Simulation summary

Formula & Case & Theory & Remark & Mean H-Si ICOHP (added H bonded to 1 Si) [eV] & Mean H-Si bond order ICOBI (added H bonded to 1 Si) \\
\hline
H-passivated Si(110) slab, one H per top Si atom, with 3.2 HCl per square nanometre adsorbed on it & cell area 1.25 nm² & r²SCAN+rVV10 & a rebuilt layer, which a real surface needn't reach; from a provisional projection & -6.19 & 0.93 \\
Si0.5Ge0.5(100)-(2×1), with one H on each dimer atom, after adsorbing 1.6 HCl per nm² & 1.23 nm² cell & r²SCAN+rVV10 & a rebuilt layer, which a real surface needn't reach; from a provisional projection; one random arrangement of the alloy & -6.01 & 0.94 \\